DFT results

| Crystal | Symmetry | Case | Theory | Remark | Result |
|---|---|---|---|---|---|
| CdCuMn2 | F-43m, no. 216 | - | PET-OMat-S (machine-learned potential) | - | cell volume per atom 15.3 Å³/atom |
| AlAg7 | Fmmm, no. 69 | - | TPSS | - | density of states within about 0.2 eV of the Fermi energy 0.284 states/eV per atom |
| ZnNbI4 | C2/m, no. 12 | at the lattice parameters of NbCdI4 | r2SCAN+D3(BJ) | - | avg. NN distance r_NN 2.846 Å; average Zn-site bond length (6 nearest neighbors) 2.961 Å |
| GaMg2SbN4 | Pmn2_1, no. 31 | - | DFT-r2SCAN | doubtful | reciprocal of the direction-averaged inverse hole effective mass 0.739 m0 |
| PbAuSeF | P4/nmm, no. 129 | - | DFT (LDA) | - | electron effective mass m* 0.30 m0 |
| InGeS3 | C2/m, no. 12 | at 1 GPa | rev-vdW-DF2 | - | electron effective mass m* 0.29 m0 |
| SnGe3Se3Te | Pm | -1.2% biaxial strain in the (001) plane | PBE0@PBE | - | theoretical lowest direct band-gap energy E_dir 1.665 eV |
| ordered Mg0.25Zn0.75Pt | I4/mmm, no. 139 | - | SOGGA | - | E_form -0.62 eV atom⁻¹ |
| CrTi2 | I4/mmm, no. 139 | - | DFT-PBEsol | - | density of states within about 0.2 eV of the Fermi energy 1.744 states/eV per atom; Fermi-surface average of v_F 2.440 10⁵ m/s |
| In4GaAsSb4 | Cm, no. 8 | - | MACE-MPA-0 (machine-learned potential) | - | minimum optical phonon frequency ω_min at the Γ point (imaginary modes negative) 42.66 cm^-1 |
| PbSn4O9 | C2 | - | DFT-PBEsol | - | reciprocal of the direction-averaged inverse hole effective mass 1.847 m0 |
| CdZnK6H10 | I-42m, no. 121 | - | DFT-r2SCAN | - | electron effective mass m* 0.61 m0 |